First-principles data

With DD-PBE0 on HSE06 geometries, we obtain for Ti_Ga in wurtzite GaN (P6_3mc, hexagonal) (charge 0, spin 1/2, about Cs symmetry, nucleus: Ga with 4 N at 1.94 to 1.95 Å, 3.2 Å from the atom with the most spin, mean of 2 alike) (remark: the isotropic part lacks core polarization) an isotropic hyperfine parameter a(⁶⁹Ga) of 57.4 MHz and a Ga-69 dipolar hyperfine constant A_dip (A∥ = A_iso + 2A_dip) of 2.11 MHz.